First-principles data

gas-phase dissociative electron attachment e⁻ + GaMe(nBu) → GaMe + nBu⁻ | CCSD(T)//ωB97X-D3(BJ) (remark: not checked against measurements) | thermochemical threshold E<sub>th</sub>(0 K): 1.22 eV